Relaxed structures from a DFT study of Y on Ga's site at the perfect basal screw dislocation in GaN (P63mc)

They can include metastable forms and reference structures, such as a clean host or a free molecule. Learned potentials proposed many of the starting structures, and made any amorphous part.

The defect in the dipole's cell (Ga287N288Y), relaxed in r2SCAN:
576
Lattice="16.6421 -15.5336 1.5917 16.5744 15.5336 -1.592 0 0 12.7345" pbc="T T T"
N 23.267 7.445 -0.676
Ga 10.363 8.089 -0.63
N 12.205 7.451 -0.477
Ga 21.431 8.093 -0.512
N 21.436 10.045 -0.49
Ga 12.219 10.653 -0.487
N 21.426 4.873 -0.408
Ga 12.219 5.501 -0.421
N 17.739 7.456 -0.407
Ga 15.899 8.089 -0.399
N 15.903 10.038 -0.4
Ga 17.741 10.679 -0.393
Ga 21.398 2.922 -0.264
N 15.905 4.863 -0.318
Ga 17.74 5.507 -0.327
N 17.74 12.629 -0.316
Ga 15.901 13.264 -0.291
N 12.204 2.264 -0.188
Ga 15.891 2.914 -0.154
N 17.724 2.273 -0.148
N 15.916 -0.319 0.124
N 21.376 -0.335 0.134
Ga 17.741 0.325 0.086
Ga 12.239 0.319 0.177
Ga 23.187 0.311 0.187
N 3.864 2.276 0.214
Ga 29.74 2.905 0.235
N 17.76 -2.907 0.303
Ga 15.923 -2.269 0.288
N 12.244 -2.917 0.388
Ga 21.437 -2.283 0.374
N 10.43 -0.322 0.378
Ga 10.412 -2.266 0.535
N 25.992 2.199 0.48
Ga 23.295 -4.879 0.618
N 23.264 -2.942 0.552
Ga 7.611 2.904 0.561
N 7.614 4.854 0.608
N 10.404 -5.496 0.662
Ga 26.041 5.505 0.654
N 27.008 -5.489 0.936
Ga 6.701 -4.845 0.945
N 9.43 7.445 0.945
Ga 24.199 8.094 0.893
N 6.692 -2.89 0.97
Ga 27.035 -2.316 1.013
Ga 24.202 2.898 1.031
N 24.214 4.851 0.993
Ga 9.444 5.492 0.96
N 27.098 -0.418 1.061
N 20.502 7.46 1.095
Ga 13.138 8.08 1.123
N 13.145 10.025 1.111
Ga 20.506 10.681 1.118
N 28.871 -2.944 1.21
Ga 4.856 -2.269 1.181
N 9.393 2.249 1.24
N 13.147 4.861 1.195
Ga 20.501 5.512 1.185
N 14.978 7.449 1.192
Ga 18.662 8.094 1.178
N 18.666 10.044 1.19
Ga 14.98 10.673 1.194
Ga 6.647 0.352 1.322
N 18.664 4.87 1.27
Ga 14.983 5.5 1.262
N 14.983 12.622 1.286
Ga 18.662 13.267 1.284
N 4.842 -0.318 1.398
Ga 28.853 0.297 1.406
N 20.474 2.271 1.375
Ga 13.135 2.913 1.394
Ga 18.646 2.92 1.423
N 32.547 -0.32 1.471
Ga 1.156 0.328 1.492
N 14.968 2.271 1.454
N 15.002 -13.264 1.748
N 18.654 -0.321 1.705
Ga 14.995 0.322 1.701
Ga 20.47 0.33 1.691
Ga 18.682 -12.613 1.763
N 24.037 -0.385 1.844
N 13.172 -0.322 1.784
N 28.795 2.255 1.824
Ga 4.797 2.927 1.845
N 18.698 -10.663 1.919
Ga 15.014 -10.033 1.936
N 15.005 -2.909 1.898
Ga 18.679 -2.271 1.886
N 13.179 -10.679 2.015
Ga 20.534 -10.024 2
N 15.007 -8.082 1.999
Ga 18.692 -7.442 2.006
N 18.69 -5.492 1.99
Ga 15.007 -4.858 1.992
N 20.516 -2.91 1.977
Ga 13.168 -2.271 1.952
Ga 9.446 0.321 1.96
N 6.593 2.244 2.026
Ga 26.997 2.985 2.029
N 20.531 -8.077 2.089
Ga 13.168 -7.444 2.07
N 13.17 -5.496 2.078
Ga 20.531 -4.862 2.051
N 9.46 -8.08 2.25
N 24.24 -5.486 2.247
N 9.463 -2.903 2.168
Ga 24.172 -2.291 2.153
N 27 4.905 2.208
Ga 6.664 5.491 2.188
Ga 24.237 -7.445 2.291
Ga 9.472 -4.853 2.266
N 7.633 -5.486 2.515
Ga 26.073 -4.827 2.512
N 23.268 7.454 2.506
Ga 10.364 8.091 2.548
N 26.05 -2.847 2.604
Ga 7.641 -2.254 2.551
N 10.388 4.852 2.592
Ga 23.27 5.503 2.594
N 12.204 7.452 2.707
Ga 21.431 8.096 2.672
N 21.436 10.048 2.693
Ga 12.219 10.661 2.695
N 3.925 -2.901 2.772
Ga 29.786 -2.275 2.827
N 7.689 -0.31 2.762
Y 25.944 0.338 2.838
N 23.227 2.253 2.768
Ga 10.377 2.909 2.829
N 21.43 4.876 2.776
Ga 12.219 5.501 2.763
N 17.74 7.457 2.777
Ga 15.9 8.09 2.784
N 15.904 10.039 2.784
Ga 17.742 10.68 2.79
Ga 21.406 2.929 2.927
N 15.906 4.863 2.867
Ga 17.741 5.508 2.857
N 17.741 12.63 2.868
Ga 15.903 13.266 2.894
N 29.789 -0.323 3.003
Ga 3.906 0.34 3.038
N 12.204 2.264 2.995
N 17.726 2.274 3.038
Ga 15.892 2.915 3.031
N 2.085 -0.316 3.057
Ga 31.615 0.321 3.077
N 17.76 -13.259 3.333
N 15.919 -0.318 3.311
Ga 17.745 0.327 3.28
Ga 23.123 0.349 3.341
Ga 15.928 -12.618 3.351
N 21.36 -0.331 3.352
Ga 12.239 0.319 3.361
N 3.864 2.276 3.397
Ga 29.747 2.915 3.419
N 15.938 -10.669 3.515
Ga 17.774 -10.026 3.516
N 17.762 -2.904 3.491
Ga 15.924 -2.267 3.474
N 21.464 -10.657 3.593
Ga 12.263 -10.013 3.627
N 17.77 -8.077 3.593
Ga 15.93 -7.443 3.589
N 15.93 -5.493 3.586
Ga 17.768 -4.855 3.573
N 12.244 -2.916 3.571
Ga 21.435 -2.282 3.573
N 10.429 -0.322 3.561
N 12.243 -8.069 3.673
Ga 21.462 -7.445 3.693
N 21.461 -5.493 3.663
Ga 12.242 -4.863 3.676
Ga 10.412 -2.266 3.719
N 26.033 2.448 3.681
Ga 7.61 2.905 3.743
Ga 10.397 -7.447 3.83
N 10.403 -5.494 3.845
Ga 23.298 -4.853 3.818
N 23.275 -2.898 3.775
N 7.613 4.855 3.79
N 23.301 -8.088 3.86
Ga 26.049 5.498 3.856
N 27.012 -5.487 4.11
Ga 6.7 -4.844 4.129
Ga 9.444 5.493 4.142
N 9.431 7.447 4.126
Ga 24.201 8.092 4.08
N 6.691 -2.89 4.153
N 24.204 4.894 4.184
Ga 27.06 -2.266 4.284
Ga 24.222 2.947 4.255
N 20.503 7.462 4.278
Ga 13.137 8.084 4.306
N 13.143 10.031 4.295
Ga 20.505 10.683 4.302
N 28.878 -2.931 4.396
Ga 4.856 -2.269 4.364
N 9.393 2.249 4.423
N 13.147 4.86 4.378
Ga 14.983 5.502 4.444
Ga 20.503 5.514 4.371
N 14.977 7.451 4.375
Ga 18.663 8.095 4.362
N 18.666 10.045 4.373
Ga 14.981 10.673 4.378
Ga 6.647 0.352 4.505
N 18.666 4.873 4.454
N 14.988 12.621 4.472
Ga 18.663 13.268 4.468
N 27.17 -0.356 4.58
N 4.842 -0.318 4.58
N 14.968 2.271 4.637
N 20.476 2.279 4.561
Ga 13.135 2.913 4.577
Ga 18.648 2.924 4.607
N 32.547 -0.317 4.653
Ga 1.157 0.329 4.673
Ga 28.919 0.327 4.662
N 15.005 -13.263 4.929
Ga 18.683 -12.612 4.945
N 18.666 -0.316 4.901
Ga 14.995 0.323 4.887
Ga 20.482 0.344 4.913
N 13.172 -0.322 4.968
N 28.835 2.28 5.016
Ga 4.796 2.926 5.027
N 18.699 -10.661 5.102
Ga 15.017 -10.029 5.12
N 15.005 -2.907 5.083
Ga 13.167 -2.271 5.136
Ga 18.681 -2.267 5.076
N 24.348 -0.293 5.068
Ga 9.445 0.321 5.144
N 13.179 -10.667 5.196
Ga 20.535 -10.021 5.182
N 15.009 -8.078 5.183
Ga 18.693 -7.44 5.19
N 18.693 -5.49 5.174
Ga 15.008 -4.856 5.176
Ga 20.532 -4.857 5.24
N 20.517 -2.904 5.171
N 6.592 2.244 5.209
Ga 27.017 2.976 5.229
N 20.533 -8.073 5.272
Ga 13.172 -7.437 5.257
N 13.171 -5.491 5.264
N 9.464 -8.079 5.438
N 24.24 -5.494 5.43
N 9.462 -2.903 5.352
Ga 24.257 -2.25 5.357
N 27.008 4.909 5.424
Ga 6.663 5.489 5.371
Ga 24.234 -7.448 5.473
Ga 9.472 -4.853 5.45
N 7.633 -5.486 5.699
Ga 26.078 -4.859 5.694
Ga 7.641 -2.253 5.735
N 23.267 7.461 5.697
Ga 10.367 8.081 5.733
N 26.066 -2.913 5.795
N 10.388 4.852 5.775
Ga 23.269 5.511 5.786
N 7.688 -0.309 5.945
N 23.217 2.259 5.935
Ga 12.22 5.499 5.946
N 12.207 7.448 5.89
Ga 21.43 8.099 5.857
N 21.435 10.05 5.878
Ga 12.213 10.667 5.878
N 3.925 -2.9 5.955
Ga 29.797 -2.269 6.02
Ga 10.377 2.909 6.012
N 15.905 4.865 6.05
N 21.431 4.88 5.963
Ga 17.741 5.508 6.04
N 17.74 7.457 5.96
Ga 15.9 8.09 5.968
N 15.904 10.039 5.968
Ga 17.742 10.679 5.974
Ga 26.126 0.342 6.063
Ga 21.411 2.93 6.113
N 17.743 12.629 6.053
Ga 15.906 13.265 6.081
N 2.084 -0.315 6.241
N 29.842 -0.324 6.228
Ga 3.907 0.34 6.221
N 12.203 2.263 6.178
N 17.724 2.276 6.22
Ga 15.892 2.916 6.214
Ga 31.646 0.326 6.28
N 17.763 -13.258 6.516
Ga 15.932 -12.617 6.534
N 15.92 -0.317 6.496
N 21.467 -0.315 6.521
Ga 12.237 0.318 6.544
Ga 17.746 0.33 6.467
Ga 23.285 0.353 6.539
N 3.864 2.275 6.58
Ga 29.765 2.919 6.607
N 15.94 -10.667 6.698
Ga 17.775 -10.025 6.7
N 17.761 -2.904 6.675
Ga 15.924 -2.267 6.659
N 10.428 -0.322 6.745
N 21.463 -10.657 6.775
Ga 12.266 -10.013 6.818
N 17.771 -8.076 6.776
Ga 15.932 -7.441 6.774
N 15.931 -5.492 6.77
N 21.47 -5.489 6.845
Ga 17.769 -4.854 6.757
N 12.243 -2.916 6.756
Ga 21.464 -2.269 6.751
N 26.017 2.257 6.791
N 12.246 -8.067 6.858
Ga 21.465 -7.442 6.876
Ga 12.243 -4.862 6.862
N 23.302 -2.883 6.946
Ga 10.411 -2.266 6.902
Ga 7.61 2.903 6.926
N 23.301 -8.091 7.043
Ga 10.4 -7.445 7.015
N 10.403 -5.493 7.031
Ga 23.308 -4.843 6.995
N 7.613 4.851 6.973
Ga 26.052 5.511 7.041
N 27.016 -5.502 7.296
Ga 6.7 -4.843 7.313
N 6.692 -2.889 7.337
Ga 9.443 5.489 7.326
N 9.429 7.441 7.31
Ga 24.2 8.098 7.267
Ga 27.03 -2.267 7.427
Ga 24.222 2.908 7.418
N 24.221 4.861 7.363
Ga 4.856 -2.269 7.548
N 20.501 7.463 7.463
Ga 13.136 8.085 7.489
Ga 18.662 8.095 7.546
N 13.141 10.032 7.475
Ga 20.506 10.682 7.486
N 28.86 -2.92 7.576
N 27.067 -0.327 7.635
N 9.393 2.249 7.607
N 13.147 4.859 7.561
N 18.665 4.871 7.638
Ga 14.982 5.502 7.628
Ga 20.5 5.515 7.554
N 14.977 7.452 7.559
N 18.667 10.045 7.557
Ga 14.979 10.673 7.561
Ga 6.647 0.351 7.689
N 20.473 2.274 7.736
N 14.981 12.621 7.653
Ga 18.665 13.267 7.653
N 4.842 -0.318 7.764
Ga 28.875 0.317 7.816
N 14.966 2.271 7.819
Ga 13.134 2.912 7.76
Ga 18.648 2.921 7.789
N 32.562 -0.321 7.851
Ga 1.165 0.329 7.864
N 15.021 -13.259 8.12
Ga 18.683 -12.612 8.13
N 18.69 -0.315 8.072
Ga 14.992 0.323 8.068
Ga 20.52 0.336 8.072
N 13.17 -0.322 8.151
N 28.822 2.264 8.187
Ga 4.796 2.925 8.211
N 18.698 -10.662 8.286
Ga 15.022 -10.028 8.307
N 15.003 -2.909 8.265
N 20.528 -2.903 8.342
Ga 13.166 -2.271 8.32
Ga 18.69 -2.267 8.254
N 24.305 -0.309 8.318
Ga 9.445 0.32 8.328
N 13.189 -10.667 8.385
Ga 20.535 -10.022 8.365
N 15.01 -8.078 8.367
Ga 13.17 -7.442 8.444
Ga 18.694 -7.44 8.373
N 13.17 -5.495 8.45
N 18.696 -5.49 8.356
Ga 15.007 -4.858 8.36
Ga 20.536 -4.856 8.419
N 6.593 2.244 8.393
Ga 26.994 2.909 8.382
N 20.534 -8.074 8.453
N 9.463 -2.903 8.537
N 9.462 -8.074 8.626
N 24.241 -5.496 8.61
Ga 9.472 -4.853 8.635
Ga 24.25 -2.256 8.554
N 26.996 4.853 8.588
Ga 6.663 5.485 8.554
Ga 24.235 -7.451 8.655
N 7.633 -5.483 8.885
Ga 26.079 -4.862 8.872
Ga 7.641 -2.254 8.919
N 23.268 7.448 8.877
Ga 10.367 8.077 8.915
N 26.067 -2.914 8.962
N 10.388 4.851 8.959
Ga 23.271 5.494 8.963
Ga 21.432 8.094 9.041
N 3.927 -2.901 9.14
N 7.689 -0.31 9.13
N 23.202 2.246 9.113
N 21.429 4.876 9.144
Ga 12.22 5.498 9.129
N 12.208 7.446 9.072
N 17.739 7.457 9.144
N 21.437 10.046 9.062
Ga 12.212 10.662 9.062
Ga 29.786 -2.275 9.199
Ga 26.054 0.314 9.19
Ga 10.377 2.908 9.196
N 15.904 4.864 9.233
Ga 17.74 5.508 9.223
Ga 15.899 8.089 9.151
N 15.903 10.038 9.151
Ga 17.741 10.679 9.158
N 17.741 12.629 9.235
Ga 21.402 2.926 9.292
Ga 15.903 13.264 9.261
N 2.091 -0.317 9.428
N 29.804 -0.328 9.387
Ga 3.911 0.34 9.407
N 12.204 2.263 9.362
N 17.722 2.274 9.4
Ga 15.89 2.915 9.396
Ga 31.623 0.32 9.455
Ga 17.748 0.326 9.636
N 17.767 -13.259 9.704
Ga 15.936 -12.617 9.725
N 15.921 -0.319 9.672
N 21.442 -0.323 9.711
Ga 12.237 0.319 9.728
Ga 15.924 -2.269 9.839
Ga 23.25 0.344 9.759
N 3.866 2.275 9.766
Ga 29.745 2.907 9.789
N 15.942 -10.668 9.886
Ga 17.777 -10.026 9.885
Ga 17.769 -4.856 9.938
N 12.243 -2.917 9.94
N 17.761 -2.907 9.851
Ga 21.455 -2.276 9.935
N 10.428 -0.322 9.929
N 21.463 -10.659 9.958
Ga 12.255 -10.034 9.999
N 12.239 -8.083 10.042
N 17.771 -8.077 9.959
Ga 15.931 -7.443 9.958
N 15.931 -5.494 9.953
N 21.465 -5.496 10.027
Ga 12.243 -4.863 10.047
N 25.995 2.238 9.968
Ga 21.464 -7.448 10.058
N 23.29 -2.902 10.128
Ga 10.412 -2.266 10.086
Ga 7.611 2.904 10.111
N 23.3 -8.096 10.224
Ga 10.399 -7.446 10.202
N 10.403 -5.495 10.216
Ga 23.304 -4.856 10.177
N 7.613 4.854 10.158
Ga 26.049 5.482 10.215
Ga 24.202 8.087 10.447
N 27.015 -5.507 10.476
Ga 6.701 -4.844 10.498
N 6.692 -2.89 10.522
N 24.214 4.851 10.546
Ga 9.445 5.49 10.512
N 9.432 7.442 10.497
Ga 27.022 -2.285 10.594
Ga 24.205 2.898 10.592
N 20.501 7.461 10.645
Ga 4.857 -2.269 10.733
N 27.046 -0.343 10.738
N 13.147 4.86 10.746
Ga 20.499 5.512 10.736
N 14.977 7.45 10.743
Ga 13.136 8.08 10.671
Ga 18.662 8.094 10.729
N 13.142 10.026 10.657
N 18.666 10.044 10.741
Ga 14.979 10.671 10.744
Ga 20.506 10.68 10.669
N 28.856 -2.926 10.76
N 9.393 2.249 10.791
N 18.662 4.871 10.82
Ga 14.982 5.501 10.812
N 14.983 12.619 10.835
Ga 18.663 13.267 10.836
Ga 6.649 0.352 10.873
N 20.464 2.273 10.918
Ga 13.135 2.913 10.944
N 4.844 -0.318 10.95
N 32.554 -0.321 11.023
Ga 1.16 0.328 11.043
Ga 28.852 0.302 10.987
N 14.968 2.27 11.003
Ga 18.641 2.921 10.971
N 18.661 -0.321 11.249
Ga 14.995 0.322 11.249
Ga 20.481 0.332 11.244
N 15.007 -13.264 11.301
Ga 18.685 -12.612 11.316
N 13.172 -0.322 11.333
N 15.004 -2.911 11.448
Ga 18.681 -2.271 11.434
N 28.804 2.25 11.372
Ga 4.798 2.926 11.396
N 18.699 -10.663 11.471
Ga 15.015 -10.033 11.49
Ga 20.535 -10.025 11.549
N 18.691 -5.494 11.539
Ga 15.006 -4.86 11.543
N 20.514 -2.915 11.519
Ga 13.168 -2.271 11.503
N 24.28 -0.328 11.499
Ga 9.446 0.321 11.512
N 13.179 -10.678 11.569
N 15.007 -8.083 11.551
N 20.532 -8.078 11.636
Ga 13.166 -7.45 11.626
Ga 18.693 -7.443 11.557
N 13.169 -5.501 11.632
Ga 20.531 -4.864 11.6
N 6.593 2.245 11.578
Ga 26.973 2.879 11.575
N 9.462 -2.903 11.72
Ga 24.235 -2.278 11.732
Ga 6.664 5.489 11.741
N 9.464 -8.096 11.806
Ga 24.234 -7.462 11.836
N 24.238 -5.513 11.789
Ga 9.471 -4.853 11.818
N 26.985 4.83 11.773
N 7.634 -5.491 12.067
Ga 26.072 -4.875 12.05
N 26.053 -2.933 12.13
Ga 7.641 -2.253 12.103
N 10.388 4.851 12.144
Ga 23.268 5.491 12.145
N 3.925 -2.901 12.323
N 7.69 -0.309 12.314
Ga 26.045 0.257 12.321
N 23.194 2.233 12.295
Ga 29.786 -2.28 12.381
Ga 10.378 2.908 12.381
N 29.815 -0.331 12.549
N 2.086 -0.317 12.61
Ga 3.907 0.34 12.59
Ga 31.626 0.32 12.629
N 17.761 -13.26 12.886
Ga 15.929 -12.62 12.905
N 15.939 -10.67 13.067
N 21.464 -10.657 13.144
Ga 17.774 -10.027 13.068
N 17.77 -8.078 13.143
Ga 15.93 -7.445 13.141
N 15.93 -5.495 13.136
Ga 17.768 -4.858 13.122
Ga 12.245 -10.044 13.182
N 12.236 -8.091 13.226
Ga 21.459 -7.453 13.243
N 21.455 -5.506 13.211
Ga 12.243 -4.863 13.227
N 23.301 -8.091 13.414
Ga 10.398 -7.447 13.379
